DFT results

formula, system, functional, remark, result
reaction Ru(acac)(CO)2* → Ru(acac)(CO)* + CO* on Ru(10-11), acac: acetylacetonate, harmonic transition-state theory on r²SCAN+rVV10//rev-vdW-DF2, "the same calculation in rev-vdW-DF2 missed its lab check on barriers; only an estimate, as no saddle converged", log10 of the forward rate constant in s⁻¹ at 200 °C 12.3; log10 of the forward rate constant in s⁻¹ at 300 °C 12.4; log10 of the forward rate constant in s⁻¹ at 400 °C 12.4; log10 of the reverse reaction rate per site in s⁻¹ at unit coverages and 300 °C 7.8
reaction MoHCp2* → MoCp2* + H* on Si-terminated tetragonal MoSi2(112), -, harmonic transition-state theory on optB88-vdW//rev-vdW-DF2, the same calculation in rev-vdW-DF2 missed its lab check on barriers, log10 of the forward rate constant in s⁻¹ at 200 °C 10.3; log10 of the forward rate constant in s⁻¹ at 300 °C 11.0; log10 of the forward rate constant in s⁻¹ at 400 °C 11.4; log10 of the reverse reaction rate per site in s⁻¹ at unit coverages and 300 °C 6.7
surface reaction CH2CH(ads) + O(ads) → C2H2(ads) + OH(ads) on Ir(211), -, harmonic transition-state theory on rev-vdW-DF2, this method missed its lab check on barriers, "log10 of the forward rate coefficient in s⁻¹ per surface site at 200 °C, for unit coverages of the reactants -6.0; log10 of the forward rate coefficient in s⁻¹ per surface site at 300 °C, for unit coverages of the reactants -2.7; log10 of the forward rate coefficient in s⁻¹ per surface site at 400 °C, for unit coverages of the reactants -0.5; log10 of the reverse reaction rate per site in s⁻¹ at unit coverages and 300 °C -3.7"
"H atom transfer from adsorbed TiHCl3 to the Al-terminated Al3Ti(110) surface, leaving TiCl3*", -, harmonic transition-state theory on r²SCAN+rVV10//rev-vdW-DF2, the same calculation in rev-vdW-DF2 missed its lab check on barriers; may include the slab's own magnetism, log10 of the forward rate constant in s⁻¹ at 200 °C 6.6; log10 of the forward rate constant in s⁻¹ at 300 °C 7.9; log10 of the forward rate constant in s⁻¹ at 400 °C 8.8; log10 of the reverse reaction rate per site in s⁻¹ at unit coverages and 300 °C 9.7
*SiCl3CH3 → *CH3 + *SiCl3 on the Si-terminated (10-12) facet of NbSi2, -, harmonic transition-state theory on r²SCAN+rVV10//rev-vdW-DF2, "the same calculation in rev-vdW-DF2 missed its lab check on barriers; a lower path, on which other bonds change too, may exist; only an estimate, as no saddle converged", log10 of the forward rate constant in s⁻¹ at 200 °C -5.6; log10 of the forward rate constant in s⁻¹ at 300 °C -2.6; log10 of the forward rate constant in s⁻¹ at 400 °C -0.5; log10 of the reverse reaction rate per site in s⁻¹ at unit coverages and 300 °C -6.9; log10 of the reactive uptake coefficient per gas-surface collision at T = 300 °C -15.3
reaction SiICH3* → CH3* + SiI* on Si-terminated PtSi(011) (axes b < a < c), -, harmonic transition-state theory on r²SCAN+rVV10//rev-vdW-DF2, the same calculation in rev-vdW-DF2 missed its lab check on barriers, log10 of the forward rate constant in s⁻¹ at 200 °C 0.5; log10 of the forward rate constant in s⁻¹ at 300 °C 2.6; log10 of the forward rate constant in s⁻¹ at 400 °C 4.1; log10 of the reverse reaction rate per site in s⁻¹ at unit coverages and 300 °C -1.5
Rh(acac)(CO)* → Rh(CO)* + acac* on Rh(211), acac: acetylacetonate, harmonic transition-state theory on RPBE//rev-vdW-DF2, -, log10 of the forward rate constant in s⁻¹ at 200 °C 7.1; log10 of the forward rate constant in s⁻¹ at 300 °C 7.9; log10 of the forward rate constant in s⁻¹ at 400 °C 8.5; log10 of the reverse reaction rate per site in s⁻¹ at unit coverages and 300 °C 6.9
CH3CCHC(CH3)O* dissociation into CH3C(CH)O* and CH3C* on the Al/Co-terminated CoAl(110) surface, -, harmonic transition-state theory on RPBE//rev-vdW-DF2, -, log10 of the forward rate constant in s⁻¹ at 200 °C 9.9; log10 of the forward rate constant in s⁻¹ at 300 °C 10.6; log10 of the forward rate constant in s⁻¹ at 400 °C 11.1; log10 of the reverse reaction rate per site in s⁻¹ at unit coverages and 300 °C 1.4
the reaction CH3* → CH2* + H* on Ni/Si-terminated NiSi(010) (axes b < a < c), -, harmonic transition-state theory on RPBE//rev-vdW-DF2, -, log10 of the forward rate constant in s⁻¹ at 200 °C -2.6; log10 of the forward rate constant in s⁻¹ at 300 °C 0.0; log10 of the forward rate constant in s⁻¹ at 400 °C 1.9; log10 of the reverse reaction rate per site in s⁻¹ at unit coverages and 300 °C 0.5
the reaction cyclo[CCH(O)CCHCHCH]* → CCHCHCHCCHO* on Mo(111), -, harmonic transition-state theory on optB88-vdW//rev-vdW-DF2, the same calculation in rev-vdW-DF2 missed its lab check on barriers, "log10 of the forward rate constant in s⁻¹ at 200 °C 4.9; log10 of the forward rate constant in s⁻¹ at 300 °C 6.5; log10 of the forward rate constant in s⁻¹ at 400 °C 7.5; 300 °C reverse rate constant, log10(k/s⁻¹) 2.1"
the reaction CH3N(CH3)CH2CHN(CH3)CH3* + O* → CH3N(CH3)CHCHN(CH3)CH3* + OH* on Co(0001), -, harmonic transition-state theory on optB88-vdW//rev-vdW-DF2, the same calculation in rev-vdW-DF2 missed its lab check on barriers, "log10 of the forward rate coefficient in s⁻¹ per surface site at 200 °C, for unit coverages of the reactants 1.7; log10 of the forward rate coefficient in s⁻¹ per surface site at 300 °C, for unit coverages of the reactants 3.8; log10 of the forward rate coefficient in s⁻¹ per surface site at 400 °C, for unit coverages of the reactants 5.2; log10 of the reverse reaction rate per site in s⁻¹ at unit coverages and 300 °C 4.1"
surface reaction CH3C(N)CHO(ads) + O(ads) → CH3C(N)CO(ads) + OH(ads) on Cu(111), -, harmonic transition-state theory on optB88-vdW//rev-vdW-DF2, the same calculation in rev-vdW-DF2 missed its lab check on barriers, "log10 of the forward rate coefficient in s⁻¹ per surface site at 200 °C, for unit coverages of the reactants 3.3; log10 of the forward rate coefficient in s⁻¹ per surface site at 300 °C, for unit coverages of the reactants 5.2; log10 of the forward rate coefficient in s⁻¹ per surface site at 400 °C, for unit coverages of the reactants 6.6; log10 of the reverse reaction rate per site in s⁻¹ at unit coverages and 300 °C 5.3"